Calculated properties

Q: What does GGA-PBEsol give for the Mo-Co-Ni compound Mo₂Co₂Ni (space group I4/mmm, #139)?
A: The density of states N(E) averaged over approximately EF ± 0.4 eV is 1.182 states/eV per atom, the spin polarization near the Fermi level is -45.46 % and the largest local spin magnetic moment μ_spin is 1.073 μ_B.